Simulation summary

compound  space group  case  functional  remark  result
TlCdCrCl6  P312  -  r2SCAN  doubtful  hole eff. mass (directional harmonic avg.) 5.980 m0
Li12Bi3Sb  Imm2  -  PBEsol  -  hole eff. mass (directional harmonic avg.) 0.285 m0; energy of mixing ΔE<sub>mix</sub> (reference states: Li<sub>3</sub>Bi and Li<sub>3</sub>Sb, both in space group P63/mmc) 0.827 meV per atom
CaSrBa<sub>2</sub>O<sub>4</sub>  P4/mmm  -  HSE12  doubtful  hole eff. mass (directional harmonic avg.) 0.815 m0
Hf2TiSiC4  P3m1  -  PBEsol  doubtful  hole eff. mass (directional harmonic avg.) 3.838 m0
Na3Ba2CaSb2Bi  Amm2  -  LDA  -  hole eff. mass (directional harmonic avg.) 0.217 m0
CuSe2Cl  P21/c  sheet, 1 layer  r2SCAN+D3(BJ)-ATM  -  hole eff. mass (directional harmonic avg.) 0.868 m0
GaAl<sub>3</sub>PAs<sub>2</sub>Sb  P1  -  SCAN  -  hole eff. mass (directional harmonic avg.) 0.233 m0
Hf<sub>2</sub>N<sub>2</sub>Se  Immm  -  MS2  -  hole eff. mass (directional harmonic avg.) 0.380 m0
VZnO<sub>3</sub>  Cmcm  -  PBEsol  doubtful  hole eff. mass (directional harmonic avg.) 8.426 m0
PbSr<sub>3</sub>Te<sub>4</sub>  P4/mmm  -  LDA  doubtful  hole eff. mass (directional harmonic avg.) 0.396 m0
MgRbP  P4/nmm  -  TPSS  -  hole eff. mass (directional harmonic avg.) 0.750 m0
ordered Al<sub>0.5</sub>In<sub>0.5</sub>S  Pmn2<sub>1</sub>  -  PBEsol  -  hole eff. mass (directional harmonic avg.) 0.484 m0; G<sub>Hill</sub> 22.30 GPa; Young's modulus (Voigt–Reuss–Hill average) 54.09 GPa; highest zone-center phonon frequency of the computed cell 450.1 1/cm; VRH Poisson's ratio 0.213; longitudinal wave speed c<sub>L</sub> in a polycrystal 3.931 km/s